DFT results

A neutral missing Ba atom in BaRuNiAs2 in I-4m2, no. 119 (calculated in a cell of 25 atoms) was studied in DFT (r2SCAN), where its mean outward displacement of first-shell atoms from the defect site equals 0.010 angstrom and its greatest distance moved by any host atom equals 0.207 angstrom.